Simulation summary

| compound | symmetry | case | method | remark | result |
|---|---|---|---|---|---|
| α-cristobalite SiO2(101) with 4.9 single silanols per nm² | - | N atom (in C6H18HfMgN3O; bonded to 2 C, Hf and Mg) of the adsorbed product of the step Mg-O-H* + Hf(NMe2)4 → Mg-O-Hf(NMe2)3* + HNMe2 (earlier: MgCp2 binds at O-H and loses Cp as CpH, then H2O replaces the grafted group's Cp with OH, releasing CpH), coverage 0.61 per nm² | HSE06 ΔSCF on r2SCAN+rVV10 geometries | not checked against measurements; the product may have lower forms | core-level N 1s binding-energy shift (relative to N bonded to 2 C and Hf in gaseous Hf(NMe2)4) 1.03 eV |
| adsorbate-free Mo (110) facet | - | N atom (bonded to 2 C and Sn, and to Mo of the surface; one of 2 alike) of intact adsorbed Sn(NMe2)4, 0.89 nm⁻² coverage | PBEsol ΔSCF on r2SCAN+rVV10 geometries | not checked against measurements; at best metastable, as a reacted form is lower | core-level N 1s binding-energy shift (relative to N bonded to 2 C and Sn in gaseous Sn(NMe2)4, after adding the adsorbate-free surface's work function) -0.59 eV |
| β-Si3N4 | P63/m | S on N's site, charge +1, on the N site with 3 Si at 1.73 Å, atom: N with 3 Si at 1.69 to 1.74 Å, 2.9 Å from the defect | PBEsol ΔSCF on r2SCAN geometries | such values missed their lab check | core-level N 1s binding-energy shift (relative to the same site in the perfect crystal) 0.64 eV; core-level N 1s binding-energy shift (relative to the mean over N's sites in the perfect crystal) 0.73 eV |
| SiO2 on polar GaN surfaces | - | N atom (bonded to 3 Ga at 1.84 Å; 0.0 Å from the defect's centre; 1.0 Å into the GaN from the interface at the N face (000-1) of GaN) at an N dangling bond (backed by three Ga) (charge -1; 1.0 Å into the GaN from the interface at the N face (000-1) of GaN) in a stack | r2SCAN ΔSCF on HSE06 geometries | atoms' shifts narrowly missed their lab check; one small model of the interface | core-level N 1s binding-energy shift (relative to the same atom without the defect) -2.63 eV |